{"compound": "GaAgMg2Te3Se", "space_group": "Cm", "system": "Cm configuration, 50% heteroatomic pairs", "method": "AM05", "remark": "doubtful: it includes the strain energy of another functional's geometry", "E_f [eV/atom]": -0.5}
{"compound": "B2Al4As5P", "space_group": "P3m1", "method": "SevenNet-l3i5 (machine-learned potential)", "E_f [eV/atom]": -0.2}
{"compound": "Fe7ScZr", "space_group": "Cm", "method": "DFT (r2SCAN)", "remark": "doubtful: it includes the strain energy of another functional's geometry", "E_f [eV/atom]": -0.1}
{"compound": "Ag2SrGeO4", "space_group": "I222", "method": "DFT (r2SCAN)", "E_f [eV/atom]": -1.6}
{"compound": "SrGe2P2", "space_group": "R-3m", "method": "DFT (LDA)", "remark": "doubtful: it includes the strain energy of another functional's geometry", "E_f [eV/atom]": -0.5}
{"compound": "LaNiSb", "space_group": "P63/mmc", "method": "DFT-PBEsol", "E_f [eV/atom]": -0.9}
{"compound": "Co3PtB2", "space_group": "Fmm2", "method": "DFT-PBEsol", "E_f [eV/atom]": -0.2}
{"compound": "PbLa4AsTe2", "space_group": "P2/m", "method": "hybrid DFT (HSE06)", "remark": "doubtful: it includes the strain energy of another functional's geometry", "E_f [eV/atom]": -1.6}
{"compound": "ordered HgS0.25Se0.25Te0.5", "space_group": "P1", "method": "SOGGA11", "remark": "doubtful: it includes the strain energy of another functional's geometry", "E_f [eV/atom]": -0.2}
{"compound": "MoLi4Cs2O6", "space_group": "P-3m1", "method": "DFT (r2SCAN)", "E_f [eV/atom]": -1.9}
{"compound": "Hf2S3Se", "space_group": "Cm", "method": "optB86b-vdW", "remark": "doubtful: it includes the strain energy of another functional's geometry", "E_f [eV/atom]": -1.2}
{"compound": "AlNb5C2", "space_group": "P-6m2", "method": "DFT (r2SCAN)", "E_f [eV/atom]": -0.5}
{"compound": "KAgZnO2", "space_group": "C2/m", "method": "GAM", "remark": "doubtful: it includes the strain energy of another functional's geometry", "E_f [eV/atom]": -0.7}
{"compound": "ordered Mg0.25Cd0.25Hg0.5Te", "space_group": "R3m", "method": "hybrid DFT (HSE06)", "E_f [eV/atom]": -0.5}
{"compound": "LaZr2Si", "space_group": "Cmcm", "method": "DFT (r2SCAN)", "E_f [eV/atom]": -0.5}
{"compound": "SrTaF7", "space_group": "P21/m", "method": "DFT (LDA)", "remark": "doubtful: it includes the strain energy of another functional's geometry", "E_f [eV/atom]": -3.9}
{"compound": "pyrochlore scandium pyrosilicate", "method": "optB88-vdW", "remark": "doubtful: it includes the strain energy of another functional's geometry", "E_f [eV/atom]": -3.4}
{"compound": "Au2Ta", "space_group": "P6/mmm", "method": "hybrid DFT (HSE06)", "E_f [eV/atom]": 0.0}
{"compound": "MoP2 (molybdenum diphosphide)", "space_group": "Cmc21", "method": "MS1", "E_f [eV/atom]": -0.5}
{"compound": "Fe2AuPdNi4", "space_group": "P4/mmm", "method": "SevenNet-0 (machine-learned potential)", "E_f [eV/atom]": 0.1}
{"compound": "Mo2Zr2C3N", "space_group": "R-3m", "method": "DFT (r2SCAN)", "E_f [eV/atom]": -0.6}
{"compound": "Ga2AlCu3Te6", "space_group": "Cm", "system": "Cm configuration, 33% heteroatomic pairs", "method": "DFT (r2SCAN)", "E_f [eV/atom]": -0.3}
{"compound": "CrFe2Ni5", "space_group": "I4/mmm", "method": "DFT (r2SCAN)", "remark": "doubtful: it relaxed to a cell whose proportions differ from the given one's by over 8%", "E_f [eV/atom]": 0.0}
{"compound": "ordered PbSnSe0.25Te1.75", "space_group": "R3m", "method": "DFT-PBEsol", "E_f [eV/atom]": -0.4}